Compound & Case & Theory & Remark & Estimated final outward KE of escaped Cl3Si following a recoil of 4.509 eV [eV] \\
\hline
clean Si(100)-p(2×2) buckled-dimer surface after addition of 8.5 Cl atoms per nm² & recoil ejection of Cl from the surface, 1.18 nm² slab at 0 K, outermost Cl launched along the outward normal, 1 bond to substrate Si & r²SCAN molecular dynamics & not checked against measurements; may be off, as the trajectory didn't conserve energy well & 0.10 \\